Simulation summary

crystal; space group; case; theory; result
ZrAuIn; F-43m, #216; -2.25% biaxial strain in the (111) plane; r2SCAN meta-GGA; "E(ε) − E(0) 16.82 meV per atom; average in-plane stress (σxx + σyy)/2 (tensile > 0) -5.454 GPa"
Li2PdAl; F-43m, #216; -; DFT (PBEsol); room-temperature resistivity 7.3 μΩ·cm
Au2Ga2Se3Te; C2; -; r2SCAN meta-GGA; hole eff. mass (directional harmonic avg.) 0.151 m_e
LaAgPt2In2; Cccm, #66; -; r2SCAN meta-GGA; formation energy from the elements -0.58 eV per atom